Calculated properties

At the r²SCAN level, rhombohedral SrSn4(PO4)6 (R-3, No. 148) shows a one-dimensional r.m.s. amplitude of vibration of strontium atoms at 0 K of 0.054 Å, a one-dimensional r.m.s. amplitude of vibration of tin atoms at 0 K of 0.031 Å, a one-dimensional r.m.s. amplitude of vibration of phosphorus atoms at 0 K of 0.039 Å and a one-dimensional r.m.s. amplitude of vibration of oxygen atoms at 0 K of 0.060 Å.
At the r²SCAN level, orthorhombic Sr2BN2F (Pnma, No. 62) (at T = 600 K) shows an a-axis lattice thermal conductivity of a single 100 nm grain of 1.2 W m-1 K-1, a κL along b in a single 100 nm grain of 1.9 W m-1 K-1 and a c-axis κph within one 100 nm crystallite of 1.0 W m-1 K-1.